Calculated properties

[DFT-r2SCAN] rocksalt CaS, H in an interstitial position (H_i): binding energy (BE) of one additional H atom = -2.14 eV, ΔV on adding one H atom = 2.2 Å³, H-induced change in net cell magnetic moment (one atom added) = 1 Bohr magnetons
[DFT-r2SCAN] hexagonal CoRh3 (P6_3/mmc), H in an interstitial position (H_i) (remark: in a cell of 16 atoms): binding energy (BE) of one additional H atom = -0.16 eV, ΔV on adding one H atom = 2.3 Å³
[DFT-r2SCAN] monoclinic TaMo7N12 (Cm), H in an interstitial position (H_i) (remark: in a cell of 20 atoms): binding energy (BE) of one additional H atom = 0.90 eV, ΔV on adding one H atom = 1.7 Å³
[DFT-r2SCAN] orthorhombic W4BeB4 (Cmcm), H in an interstitial position (H_i): binding energy (BE) of one additional H atom = -1.65 eV, ΔV on adding one H atom = 2.9 Å³, H-induced change in net cell magnetic moment (one atom added) = 0.00 Bohr magnetons
[DFT-r2SCAN] V2Ru (I4/mmm), interstitial H (remark: in a cell of 12 atoms): binding energy (BE) of one additional H atom = -0.30 eV, ΔV on adding one H atom = 2.7 Å³
[DFT-r2SCAN] tetragonal Co5Ge (P4/mmm), H in an interstitial position (H_i): binding energy (BE) of one additional H atom = -0.35 eV, ΔV on adding one H atom = -0.9 Å³, H-induced change in net cell magnetic moment (one atom added) = -1.95 Bohr magnetons, total moment difference M_tot(host) − M_tot(host + one H atom) = 1.95 Bohr magnetons
[BEEF-vdW] cubic LiIr2Si (Fm-3m), H in an interstitial position (H_i): binding energy (BE) of one additional H atom = -1.00 eV, ΔV on adding one H atom = 4.0 Å³, H-induced change in net cell magnetic moment (one atom added) = 0.00 Bohr magnetons
[DFT-r2SCAN] Ta3MoC4 (Pm-3m), interstitial H: binding energy (BE) of one additional H atom = -1.65 eV, ΔV on adding one H atom = 5.1 Å³, H-induced change in net cell magnetic moment (one atom added) = 0.00 Bohr magnetons
[DFT-r2SCAN] gamma-MoC, H in an interstitial position (H_i): binding energy (BE) of one additional H atom = -0.55 eV, ΔV on adding one H atom = 2.5 Å³, H-induced change in net cell magnetic moment (one atom added) = 0.00 Bohr magnetons
[DFT-r2SCAN] monoclinic HfMo7N12 (Cm), H in an interstitial position (H_i) (remark: in a cell of 20 atoms): binding energy (BE) of one additional H atom = 1.24 eV, ΔV on adding one H atom = 1.2 Å³
[r2SCAN+rVV10] cubic ZnPo (F-43m), H in an interstitial position (H_i): binding energy (BE) of one additional H atom = -1.78 eV, ΔV on adding one H atom = 17.9 Å³, H-induced change in net cell magnetic moment (one atom added) = 0.00 Bohr magnetons
[DFT-r2SCAN] FeSi-type RhSi, H in an interstitial position (H_i): binding energy (BE) of one additional H atom = -1.10 eV, ΔV on adding one H atom = 3.0 Å³
[DFT-r2SCAN] Ti7N8 (Fmm2), interstitial H: binding energy (BE) of one additional H atom = 1.13 eV, ΔV on adding one H atom = -0.2 Å³, H-induced change in net cell magnetic moment (one atom added) = 0.00 Bohr magnetons
[DFT-r2SCAN] monoclinic HfTa2C3 (C2/m), H in an interstitial position (H_i): binding energy (BE) of one additional H atom = -1.79 eV, ΔV on adding one H atom = 3.3 Å³, H-induced change in net cell magnetic moment (one atom added) = 0.00 Bohr magnetons
[r2SCAN+rVV10] orthorhombic ZnInSbTe (Pmn2_1), H in an interstitial position (H_i): binding energy (BE) of one additional H atom = -1.81 eV, ΔV on adding one H atom = 23.1 Å³, H-induced change in net cell magnetic moment (one atom added) = 0.00 Bohr magnetons
[DFT-r2SCAN] cubic Sc6Cu16Al7 (Fm-3m), H in an interstitial position (H_i): binding energy (BE) of one additional H atom = 1.09 eV, ΔV on adding one H atom = -3.1 Å³, H-induced change in net cell magnetic moment (one atom added) = -1 Bohr magnetons